DFT (r2SCAN) run on (100) Mg₃NaKO₄ surface in P1̄ finished: surface energy γ = 0.78 J m⁻²
DFT (r2SCAN) run on Sc2Si2O7 in P-1, (10-1) surface finished: surface energy γ = 1.19 J m⁻²
r²SCAN+rVV10 run on PtBrCl in R-3m, (40-41) surface finished: surface energy γ = 0.18 J m⁻²
DFT (r2SCAN) run on (101̄1) AlYTeO₆ surface in P312 (remark: may be polar) finished: surface energy γ = 1.53 J m⁻²
DFT (r2SCAN) run on (11̄0) CuBiAg₂O₄ surface in P1 finished: surface energy γ = 0.59 J m⁻²
DFT (r2SCAN) run on HfNb3 in Immm, (015) surface finished: surface energy γ = 2.14 J m⁻²
DFT (r2SCAN) run on CsSbTeO6 in Imma, (011) surface finished: surface energy γ = 0.95 J m⁻²
DFT (r2SCAN) run on (111) double perovskite MoMnBa₂O₆ surface in Fm3̄m finished: surface energy γ = 0.98 J m⁻²
DFT (r2SCAN) run on (001) TiLu₂O₅ surface in Ama2 finished: surface energy γ = 0.94 J m⁻²
DFT (r2SCAN) run on (203̄) Zr₃Hf₂N₄ surface in C2/m finished: surface energy γ = 1.68 J m⁻²
DFT (r2SCAN) run on (11̄0) SnMn₈Sr₈Na₇H₄₈ surface in Cm finished: surface energy γ = 0.40 J m⁻²
DFT (r2SCAN) run on (111) BaKAsO₄ surface in Pnma finished: surface energy γ = 0.57 J m⁻²
DFT (r2SCAN) run on (101̄0) IrV₂C surface in P6₃/mmc finished: surface energy γ = 2.56 J m⁻²
DFT (r2SCAN) run on (112) Mn₂LaGe₂ surface in I4/mmm finished: surface energy γ = 1.24 J m⁻²
DFT (r2SCAN) run on (310) Cu₉SrSi₄ surface in I4/mcm finished: surface energy γ = 1.54 J m⁻²
DFT (r2SCAN) run on Co3Sn2 in R-3m, (02-21) surface finished: surface energy γ = 1.16 J m⁻²
DFT (r2SCAN) run on (202̄3) Be₃SrO₄ surface in P6̄2c finished: surface energy γ = 1.31 J m⁻²
DFT (r2SCAN) run on Ti2Ge in I4/mcm, (312) surface finished: surface energy γ = 2.04 J m⁻²
r²SCAN+rVV10 run on ScIn2 in Cmmm, (010) surface finished: surface energy γ = 1.12 J m⁻²
r²SCAN+U run on spiroffite (Mn₂Te₃O₈), (001)-oriented surface finished: surface energy γ = 0.40 J m⁻²
r²SCAN+rVV10 run on (001) NbZrSe₄ surface in P2/m finished: surface energy γ = 0.18 J m⁻²
DFT (r2SCAN) run on (312) W₇Ta surface in P4/mmm finished: surface energy γ = 3.71 J m⁻²
DFT (r2SCAN) run on (201) Nb₃TaC₄ surface in Cmmm finished: surface energy γ = 1.60 J m⁻²
r²SCAN+rVV10 run on (110) PbRb₂O₃ surface in Cmc2₁ finished: surface energy γ = 0.47 J m⁻²
DFT (r2SCAN) run on (104) Cd₃AgSc₄ surface in P4/mmm finished: surface energy γ = 1.23 J m⁻²
DFT (r2SCAN) run on (111̄) Al₂₀Gd₁₂O₄₇S surface in P1 finished: surface energy γ = 1.53 J m⁻²
r²SCAN+rVV10 run on (112̄0) BiAs surface in R3m finished: surface energy γ = 0.73 J m⁻²
DFT (r2SCAN) run on (100) half-Heusler RhThSb surface finished: surface energy γ = 1.10 J m⁻²
DFT (r2SCAN) run on ScCo3C in Pm-3m, (100) surface finished: surface energy γ = 2.23 J m⁻²
DFT (r2SCAN) run on (001) FeMn₃ surface in Immm finished: surface energy γ = 2.14 J m⁻²
DFT (r2SCAN) run on (010) Zn₅Ca₂Si surface in Amm2 finished: surface energy γ = 1.02 J m⁻²
RPBE run on (201̄) Rh₃Te₄ surface in C2/m finished: surface energy γ = 0.15 J m⁻²